{"compound": "Al₂GeI₂", "space_group": "I-4m2", "system": "temperature: 300, bands: hse06, carriers: holes, doping: 19", "method": "strained cells' stresses (r2SCAN+rVV10)", "longitudinal elastic constant c_l (input to AMSET) [GPa]": 42}
{"compound": "pre-perovskite PbTiO3", "space_group": "I4/m", "system": "temperature: 300, bands: hse06, carriers: holes, doping: 19", "method": "strained cells' stresses (r2SCAN+rVV10)", "longitudinal elastic constant c_l (input to AMSET) [GPa]": 135}
{"compound": "PdPt₂S₆", "space_group": "P2₁/c", "system": "temperature: 300, bands: hse06, carriers: holes, doping: 19", "method": "strained cells' stresses (r2SCAN+rVV10)", "longitudinal elastic constant c_l (input to AMSET) [GPa]": 86}
{"compound": "NaBiTe₂", "space_group": "R-3m", "system": "temperature: 300, carriers: holes, doping: 19", "method": "strained cells' stresses (r2SCAN+rVV10)", "longitudinal elastic constant c_l (input to AMSET) [GPa]": 58}
{"compound": "Au₂BrCl", "space_group": "Pmma", "system": "temperature: 300, carriers: holes, doping: 19", "method": "strained cells' stresses (r2SCAN+rVV10)", "longitudinal elastic constant c_l (input to AMSET) [GPa]": 29}
{"compound": "KNbN₂", "space_group": "I-42d", "system": "temperature: 300, bands: hse06, carriers: holes, doping: 19", "method": "strained cells' stresses (r2SCAN)", "longitudinal elastic constant c_l (input to AMSET) [GPa]": 96}
{"compound": "GeP₂", "space_group": "Pmc2₁", "system": "temperature: 300, bands: hse06, carriers: holes, doping: 19", "method": "strained cells' stresses (r2SCAN)", "longitudinal elastic constant c_l (input to AMSET) [GPa]": 41}
{"compound": "Sr₂BeN₂", "space_group": "I4/mmm", "system": "temperature: 300, bands: hse06, carriers: holes, doping: 19", "method": "strained cells' stresses (r2SCAN+rVV10)", "longitudinal elastic constant c_l (input to AMSET) [GPa]": 120}
{"compound": "Zn₃Ga₂Se₆", "space_group": "R3", "method": "strained cells' stresses (r2SCAN)", "longitudinal elastic constant c_l (input to AMSET) [GPa]": 81}
{"compound": "Ca₂PoI₂", "space_group": "R-3m", "system": "temperature: 300, bands: hse06, carriers: holes, doping: 19", "method": "strained cells' stresses (r2SCAN+rVV10)", "longitudinal elastic constant c_l (input to AMSET) [GPa]": 33}
{"compound": "LuAgCd3Se5", "space_group": "P3m1", "system": "temperature: 300, bands: hse06, carriers: electrons, doping: 19", "method": "strained cells' stresses (r2SCAN+rVV10)", "longitudinal elastic constant c_l (input to AMSET) [GPa]": 74}
{"compound": "CsBi₂Br₇", "space_group": "P-1", "method": "strained cells' stresses (r2SCAN+rVV10)", "longitudinal elastic constant c_l (input to AMSET) [GPa]": 25}
{"compound": "double perovskite Ba₂ZnMoO₆", "system": "temperature: 300, carriers: holes, doping: 19", "method": "r²SCAN", "longitudinal elastic constant c_l (input to AMSET) [GPa]": 225}
{"compound": "BeIBr", "space_group": "Pmm2", "system": "temperature: 300, carriers: holes, doping: 19", "method": "strained cells' stresses (r2SCAN+rVV10)", "longitudinal elastic constant c_l (input to AMSET) [GPa]": 39}
{"compound": "TlScTe2", "space_group": "R-3m", "system": "temperature: 600, bands: hse06, carriers: electrons, doping: 19", "method": "strained cells' stresses (r2SCAN+rVV10)", "longitudinal elastic constant c_l (input to AMSET) [GPa]": 71}
{"compound": "cubic antiperovskite Sr₃BiN", "method": "strained cells' stresses (r2SCAN+rVV10)", "longitudinal elastic constant c_l (input to AMSET) [GPa]": 105}
{"compound": "LiSmSe₂", "space_group": "P3m1", "system": "temperature: 300, carriers: holes, doping: 19", "method": "strained cells' stresses (PBEsol)", "longitudinal elastic constant c_l (input to AMSET) [GPa]": 52}
{"compound": "AuAlTe₂", "space_group": "Ibam", "system": "temperature: 300, carriers: electrons, doping: 19", "method": "strained cells' stresses (r2SCAN+D4)", "longitudinal elastic constant c_l (input to AMSET) [GPa]": 39}
{"compound": "YSeF", "space_group": "P-6m2", "system": "temperature: 300, bands: hse06, carriers: holes, doping: 19", "method": "strained cells' stresses (r2SCAN)", "longitudinal elastic constant c_l (input to AMSET) [GPa]": 166}
{"compound": "LiBeSi₂P", "space_group": "P3m1", "system": "temperature: 300, carriers: holes, doping: 19", "method": "r²SCAN", "longitudinal elastic constant c_l (input to AMSET) [GPa]": 180}
{"compound": "AgBI4", "space_group": "I-4", "system": "temperature: 300, bands: hse06, carriers: holes, doping: 19", "method": "strained cells' stresses (r2SCAN+rVV10)", "longitudinal elastic constant c_l (input to AMSET) [GPa]": 25}
{"compound": "NaAsTe₂", "space_group": "R-3m", "system": "temperature: 300, carriers: holes, doping: 19", "method": "strained cells' stresses (r2SCAN+rVV10)", "longitudinal elastic constant c_l (input to AMSET) [GPa]": 68}
{"compound": "KSbS2", "space_group": "C2/c", "system": "temperature: 300, bands: hse06, carriers: holes, doping: 19", "method": "strained cells' stresses (r2SCAN)", "longitudinal elastic constant c_l (input to AMSET) [GPa]": 31}
{"compound": "ZrSe₂S", "space_group": "P2₁/m", "system": "temperature: 300, bands: hse06, carriers: electrons, doping: 19", "method": "strained cells' stresses (r2SCAN+rVV10)", "longitudinal elastic constant c_l (input to AMSET) [GPa]": 72}
{"compound": "NaLuSe₂", "space_group": "R-3m", "method": "strained cells' stresses (r2SCAN+rVV10)", "longitudinal elastic constant c_l (input to AMSET) [GPa]": 89}
{"compound": "NaInSe2", "space_group": "R-3m", "system": "temperature: 600, carriers: electrons, doping: 19", "method": "strained cells' stresses (r2SCAN+rVV10)", "longitudinal elastic constant c_l (input to AMSET) [GPa]": 84}
{"compound": "Cs2Ni3S4", "space_group": "Fmmm", "system": "temperature: 600, bands: hse06, carriers: electrons, doping: 21", "method": "strained cells' stresses (r2SCAN)", "longitudinal elastic constant c_l (input to AMSET) [GPa]": 37}
{"compound": "NaScS2", "space_group": "P63/mmc", "system": "temperature: 300, bands: hse06, carriers: holes, doping: 19", "method": "strained cells' stresses (r2SCAN)", "longitudinal elastic constant c_l (input to AMSET) [GPa]": 99}
{"compound": "Pd2BrCl3", "space_group": "P1", "system": "temperature: 300, bands: hse06, carriers: holes, doping: 19", "method": "strained cells' stresses (r2SCAN+rVV10)", "longitudinal elastic constant c_l (input to AMSET) [GPa]": 44}
{"compound": "Dy2O2Te", "space_group": "I4/mmm", "method": "strained cells' stresses (PBEsol)", "longitudinal elastic constant c_l (input to AMSET) [GPa]": 150}
{"compound": "defect chalcopyrite ZnIn₂Se₄", "system": "temperature: 300, bands: hse06, carriers: holes, doping: 19", "method": "strained cells' stresses (r2SCAN)", "longitudinal elastic constant c_l (input to AMSET) [GPa]": 61}
{"compound": "defect chalcopyrite ZnGa2Te4", "space_group": "I-4", "system": "temperature: 300, bands: hse06, carriers: holes, doping: 19", "method": "strained cells' stresses (r2SCAN)", "longitudinal elastic constant c_l (input to AMSET) [GPa]": 64}